DFT results

When Si on Bi's site in Aurivillius-phase SrBi2Ta2O9 in Cmc21 is calculated with HSE06, the distance from the Si atom to its nearest neighbour, O (charge +1) is 1.62 Å and the displacement of the Si atom from the lattice site (charge +1) is 1.84 Å. We ran DD-RSH-CAM on Siᵢ in MgAl₂O₄ spinel in Fd-3m and found that its distance from the Si atom to its nearest neighbour, O (charge +2) is 1.66 Å, its distance from the Si atom to its nearest neighbour, O (charge 0) is 1.63 Å, its distance from the Si atom to its nearest neighbour, O (charge -1) is 1.68 Å and its distance from the Si atom to its nearest neighbour, O (charge -2) is 1.73 Å.